Q: What does RPBE on rescaled r²SCAN geometries give for cleavage through a sheet of Sn on Cu sites in the (111) plane of Cu (space group Fm-3m) (18.09 Sn per nm² or 1 per primitive cell of the plane, neutral cell, cut between atomic planes 2.06 Å apart) (remark: the same calculation in r2SCAN missed its lab check)?
A: The change in relaxed cleavage energy per tin atom (energy of segregation from the crystal to the cleaved surface, negative means embrittlement) is -0.52 eV and the relative shift of the relaxed separation work from the pure-crystal value is -63.6 %.